Calculated properties

With RPBE//rev-vdW-DF2, we obtain for Ir(C2H4)2Cp adsorbed on Ir(211) (remark: the same calculation in rev-vdW-DF2 missed its lab check; an adsorbate's ring lies on the surface, and has nearly left its metal; some starts fell apart, so it may be short-lived) a formation energy (against Ir(C2H4)2Cp(g)) of -2.34 eV and an energy of formation from Ir(s), CH₄(g) and H₂(g) of 9.34 eV.
Calculations on the cyclic adsorbate cyclo[CH₂CHCHCHCHCH] on a Rh(100) slab with RPBE//rev-vdW-DF2 (remark: the same calculation in rev-vdW-DF2 missed its lab check) yield a formation energy ΔE_f with respect to gaseous CH₄ and H₂ of 6.13 eV.